Computed values

Calculations on the (1 0 1) facet of HfCuGe₂ [P4/nmm, #129] (6.9 Å thick) with HSE06 hybrid DFT (remark: doubtful: it includes the strain energy of another functional's geometry) yield a surface energy of 1.8 J/m².